r²SCAN+U run on BaTi₂Nb₂O₆ in P4/mmm, no. 123 finished: stiffness matrix element C11 = 391 GPa, stiffness matrix element C12 = 108 GPa, stiffness matrix element C13 = 110 GPa, stiffness matrix element C33 = 323 GPa, stiffness matrix element C44 = 83.6 GPa, stiffness matrix element C66 = 118 GPa
r2SCAN meta-GGA run on Ca2PdIn in P4/mmm finished: G-modulus = 20.9 GPa, Young's modulus (Y) = 54.7 GPa, ν = 0.31, crystallographic density Dx = 5.04 g cm⁻³, K = 47.0 GPa, universal anisotropy index A^U = 1.6
r2SCAN meta-GGA run on RbSr₄(BO₃)₃ in Ama2, no. 40 finished: stiffness matrix element C11 = 169 GPa, stiffness matrix element C12 = 47.8 GPa, stiffness matrix element C13 = 48.1 GPa, stiffness matrix element C22 = 124 GPa, stiffness matrix element C23 = 58.4 GPa, stiffness matrix element C33 = 165 GPa
r²SCAN+rVV10 run on AuSbTe in C2/c, no. 15 finished: mean Bader basin volume V_Bader of Au = 24.6 Å³, mean Bader basin volume V_Bader of Sb = 26.1 Å³, mean Bader basin volume V_Bader of Te = 30.9 Å³
r2SCAN meta-GGA run on Au₄GaGe in P2/m, no. 10 finished: nearest-neighbour Au–Ga distance = 2.65 angstrom, nearest-neighbour Au–Ge distance = 2.69 angstrom
r2SCAN meta-GGA run on PdIn4 in I4/mmm finished: reflectivity for light of wavelength 450 nm = 77 %, reflectivity for light of wavelength 550 nm = 79 %, reflectivity for light of wavelength 633 nm = 78 %, reflectivity for light of wavelength 650 nm = 77 %
r2SCAN meta-GGA run on Sr2MgPt2 in Immm finished: volume per atom = 24.7 Å3/atom
r2SCAN meta-GGA run on Sc₆Zn₅Ga in Cmmm, no. 65 (remark: metallic, and in good metals electrons carry most of the heat) finished: Pugh's ratio B/G = 1.63, longitudinal elastic wave velocity (vl) = 5.51 km s⁻¹, transverse sound velocity = 3.20 km s⁻¹, average elastic wave velocity vm = 3.55 km s⁻¹, θD = 399 K, theoretical minimum κL = 0.95 W/(m K)
r2SCAN meta-GGA run on TiP2S6 in Fdd2 finished: stiffness matrix element C11 = 12.5 GPa, stiffness matrix element C12 = 8.8 GPa, stiffness matrix element C13 = 3.7 GPa, stiffness matrix element C22 = 22.3 GPa, stiffness matrix element C23 = 15.5 GPa, stiffness matrix element C33 = 55.1 GPa
r2SCAN meta-GGA run on TiMo₂B₂ in P4/mbm, no. 127 finished: G-modulus = 204 GPa, Young's modulus (Y) = 493 GPa, ν = 0.21, crystallographic density Dx = 7.72 g cm⁻³, K = 280 GPa, universal anisotropy index A^U = 0.03
r2SCAN meta-GGA run on SrZnSbF in P4/nmm, no. 129 finished: G-modulus = 18.6 GPa, Young's modulus (Y) = 49.8 GPa, ν = 0.34, crystallographic density Dx = 5.58 g cm⁻³, K = 50.2 GPa, universal anisotropy index A^U = 1.8
r²SCAN+rVV10 run on SrBi2Te4 in R-3m finished: effective mass of electrons in the (001) plane = 0.15 m_e, electron effective mass along c = 0.86 m_e